First-principles data

HSE06 hybrid DFT gives a calcium dopant on a zirconium site next to a titanium dopant on a zirconium site in monoclinic O2Zr (charge -1, spin 1/2, about C1 symmetry, nucleus: Ca with 7 O at 2.20 to 2.56 Å, part of the defect, 4.54 Å from the atom with the most spin) (remark: this charge is never the stable one) a calcium-43 NQCC of -4.67 MHz, a η_EFG of 0.72, a net unpaired spin inside the atomic Voronoi polyhedron of 0.006 electrons, a s-orbital spin population in the atom's PAW sphere of 0.001 electrons, a p contribution to the site's PAW-sphere spin magnetisation of 0.001 electrons and an integrated d spin density inside the atomic PAW sphere of 0.001 electrons.
r2SCAN on HSE06 geometries gives a calcium dopant on an aluminum site next to a fluorine dopant on an oxygen site in sapphire (Al2O3) (charge +2, spin 1, about C1 symmetry, nucleus: Ca with 1 F at 2.10 Å and 5 O at 2.14 to 2.28 Å, part of the defect, 4.06 Å from the atom with the most spin) (remark: the sign means little, as η is near 1) a calcium-43 NQCC of 1.89 MHz.